{"compound": "CrTa₇", "space_group": "I4/mmm", "method": "GGA-PBEsol", "B_0 [GPa]": 210}
{"compound": "C₈H₇BrO₂", "space_group": "P1̄", "system": "at a pressure of 6 GPa", "method": "r2SCAN+D3(BJ)", "lowest optical-branch frequency at the BZ center (negative for an imaginary mode) [1/cm]": 70.51}
{"compound": "Zn₃Be₃S₄Te₂", "space_group": "P3m1", "system": "(0001) in-plane biaxial strain of -1.5%", "method": "HSE06 hybrid DFT", "calculated direct band gap [eV]": 2.329, "E_strain [meV/atom]": 4.602, "mean biaxial stress (tension positive) [GPa]": -2.504}
{"compound": "Mg₄SSe₂Te", "space_group": "I4̄2m", "method": "PET-MAD-S 1.6 (machine-learned potential)", "G_VRH [GPa]": 17.55, "modulus of elasticity (Hill average) [GPa]": 46.79, "C11 [GPa]": 60.41, "C12 [GPa]": 39.66, "C13 [GPa]": 40.07, "C33 [GPa]": 59.52}
{"compound": "BiCdBa₆Sb", "space_group": "P6̄", "method": "SevenNet-0 (machine-learned potential)", "G_VRH [GPa]": 7.44, "modulus of elasticity (Hill average) [GPa]": 19.85, "C11 [GPa]": 30.31, "C12 [GPa]": 17.86, "C13 [GPa]": 15.69, "C33 [GPa]": 23.05}
{"compound": "CsCl-type FeRh", "method": "GGA-PBEsol", "B_0 [GPa]": 225}
{"compound": "NiRu₂IrLa₂", "space_group": "C2/m", "method": "optPBE-vdW", "mean atomic volume [Å³/atom]": 18.8}
{"compound": "Fe₂Si", "space_group": "P3̄m1", "method": "HSE06 hybrid DFT", "calculated energy band gap [eV]": 0.00}
{"compound": "AlS", "space_group": "P3̄m1", "method": "HSE06+D3", "crystal density [g/cm³]": 2.208, "mean nearest-neighbour (NN) spacing [Å]": 2.305, "unit-cell edge length a [Å]": 3.558, "c lattice constant [Å]": 8.098, "average distance from the Al site to its first coordination shell [Å]": 2.305}
{"compound": "Co₂Sr₂GeSi", "space_group": "P4mm", "method": "GGA-PBEsol", "E_f [eV per atom]": -0.48}
{"compound": "Cd₂Hg₂S₃Te", "space_group": "Cm", "method": "r2SCAN meta-GGA", "mean atomic volume [Å³/atom]": 28.0}
{"compound": "TiNi3Ge2", "space_group": "P63/mmc", "method": "SevenNet-0 (machine-learned potential)", "mean atomic volume [Å³/atom]": 12.9}